compound, system, functional, remark, thermochemical threshold energy at 0 K [eV]
gas-phase ion-pair formation e⁻ + MeSH → SMe⁺ + H⁻ + e⁻, parent molecule: methanethiol, r2SCAN-D4//ωB97X-D3(BJ), not checked against measurements, 11.94
dissociative attachment process e + MgClI → I⁻ + MgCl in the gas phase, -, B2GP-PLYP-D3(BJ)//ωB97X-D3(BJ), not checked against measurements, 0.44
gas-phase ion-pair formation e⁻ + SnMeF2 → SnMeF⁺ + F⁻ + e⁻, -, CCSD(T)//ωB97X-D3(BJ), not checked against measurements, 8.94
the gas-phase dissociative electron attachment e⁻ + AlH(OMe)2 → Al(OMe)2 + H⁻, -, ωB97M-V//ωB97X-D3(BJ), not checked against measurements, 2.99
reaction SiH2ClI(g) + e⁻ → SiH2Cl⁻(g) + I(g), -, B2GP-PLYP-D3(BJ)//ωB97X-D3(BJ), not checked against measurements, 1.40
gas-phase electron-impact dissociative ionization ZrBr2 + e⁻ → Br⁺ + ZrBr + 2e⁻, -, ωB97M-V//ωB97X-D3(BJ), not checked against measurements; a ground state's spin is unsure, 16.32
the gas-phase dissociative ionization e⁻ + TaO2Cl → TaOCl + O⁺ + 2 e⁻, -, B2GP-PLYP-D3(BJ)//ωB97X-D3(BJ), not checked against measurements; a ground state's spin is unsure; lacks the spin-orbit correction, 20.77
gas-phase dissociative ionization e⁻ + SiH2(SiMe3) → SiH2⁺ + SiMe3 + 2 e⁻, -, PBE0-D3(BJ)//ωB97X-D3(BJ), not checked against measurements, 11.65